First-principles data

formula; space group; system; method; remark; result
HfSe3; P2_1/m; +2% uniaxial strain along [100]; r2SCAN+D3(BJ); -; "E(ε) − E(0) 2.576 meV per atom; stress along the uniaxial loading direction (positive for tension) 1.767 GPa"
Sr4PdAu3; Pmm2; +1.5% uniaxial strain along [001]; MACE-MPA-0 (machine-learned potential); -; "E(ε) − E(0) 0.838 meV per atom; stress along the uniaxial loading direction (positive for tension) 0.595 GPa"
Cu4ScInAl2S4Se4; C2; +2% biaxial strain in the (100) plane, other dimensions held; CHGNet 0.3.0 (machine-learned potential); -; "E(ε) − E(0) 6.425 meV per atom; mean biaxial stress (tension positive) 2.303 GPa"
TaNbO5; Pm; +1.6% biaxial strain in the (001) plane; PET-OMat-S (machine-learned potential); -; "E(ε) − E(0) 9.514 meV per atom; mean biaxial stress (tension positive) 6.676 GPa"
ordered Ba0.5Ca0.5Al2Se2Te2; C222; +1.5% uniaxial strain along [010], other dimensions held; PET-OMAD-S (machine-learned potential); -; "E(ε) − E(0) 0.878 meV per atom; stress along the uniaxial loading direction (positive for tension) 0.621 GPa"
AgAlTe2; I-42d; +3% biaxial strain in the (100) plane; PET-MAD-S 1.6+D3(BJ) (machine-learned potential); -; "E(ε) − E(0) 7.269 meV per atom; mean biaxial stress (tension positive) 1.283 GPa"
LiTiPb2O6; R3; +1.5% uniaxial strain along [1-100]; SevenNet-0 (machine-learned potential); -; "E(ε) − E(0) 1.099 meV per atom; stress along the uniaxial loading direction (positive for tension) 1.804 GPa"
TiW2Mn; P4/nmm; -1.2% biaxial strain in the (001) plane; SevenNet-l3i5 (machine-learned potential); -; "E(ε) − E(0) 2.872 meV per atom; mean biaxial stress (tension positive) -2.512 GPa"
monoclinic BaBiO3; C2/m; +3% biaxial strain in the (001) plane; r²SCAN; -; "E(ε) − E(0) 15.75 meV per atom; mean biaxial stress (tension positive) 5.163 GPa"
Ti2Co3NiAl10; Amm2; +0.8% uniaxial strain along [010]; MACE-MPA-0 (machine-learned potential); -; "E(ε) − E(0) 0.537 meV per atom; stress along the uniaxial loading direction (positive for tension) 1.542 GPa"
SrPtCuGa2; P4/nmm; +1.5% biaxial strain in the (001) plane, other dimensions held; PBEsol; -; "E(ε) − E(0) 4.797 meV per atom; mean biaxial stress (tension positive) 2.595 GPa"
Pd3Co2In2; C2/m; -3% biaxial strain in the (100) plane; PET-OMat-S (machine-learned potential); -; "E(ε) − E(0) 11.78 meV per atom; mean biaxial stress (tension positive) -4.346 GPa"
CdZn4Se4Te; R3m; +2% biaxial strain in the (0001) plane, other dimensions held; r²SCAN; -; "E(ε) − E(0) 7.471 meV per atom; mean biaxial stress (tension positive) 2.411 GPa"
TiCo5; F-43m; +2.25% biaxial strain in the (001) plane; PBEsol; doubtful; "E(ε) − E(0) 10.27 meV per atom; mean biaxial stress (tension positive) 6.658 GPa"
Ca3Ag2Ga; P4/mmm; +1% biaxial strain in the (100) plane; PET-MAD-S 1.6 (machine-learned potential); -; "E(ε) − E(0) 0.838 meV per atom; mean biaxial stress (tension positive) 0.592 GPa"
Ruddlesden-Popper Sr2TiO4; I4/mmm; +1.5% biaxial strain in the (001) plane; rigid-ion Morse (force field); -; "E(ε) − E(0) 3.509 meV per atom; mean biaxial stress (tension positive) 2.623 GPa"
Te; P3_121; -1.2% uniaxial strain along [0001]; TPSSh; -; "E(ε) − E(0) 0.534 meV per atom; stress along the uniaxial loading direction (positive for tension) -0.423 GPa"
Y2ScAlO6; R-3; +0.8% uniaxial strain along [0001]; SevenNet-l3i5 (machine-learned potential); -; "E(ε) − E(0) 0.488 meV per atom; stress along the uniaxial loading direction (positive for tension) 1.672 GPa"
Ag7Zr6F31; R-3; +0.5% uniaxial strain along [11-20]; r²SCAN; -; "E(ε) − E(0) 0.084 meV per atom; stress along the uniaxial loading direction (positive for tension) 0.430 GPa"
Ag12CuIn3; P4/mmm; +1.2% uniaxial strain along [110]; r²SCAN; doubtful; E(ε) − E(0) 0.876 meV per atom
In2O3; C2/m; -1.5% biaxial strain in the (001) plane; r²SCAN; -; "E(ε) − E(0) 5.421 meV per atom; mean biaxial stress (tension positive) -4.533 GPa"
MoAsP; Pca21; +2% biaxial strain in the (001) plane, other dimensions held; PET-MAD-S 1.6 (machine-learned potential); -; "E(ε) − E(0) 14.32 meV per atom; mean biaxial stress (tension positive) 6.854 GPa"
SrAuO2; C2/m; -0.5% uniaxial strain along [010]; WC; -; "E(ε) − E(0) 0.173 meV per atom; stress along the uniaxial loading direction (positive for tension) -0.750 GPa"
Ti4FeAu3; P4/mmm; +0.75% biaxial strain in the (110) plane; SevenNet-0 (machine-learned potential); -; "E(ε) − E(0) 0.690 meV per atom; mean biaxial stress (tension positive) 0.902 GPa"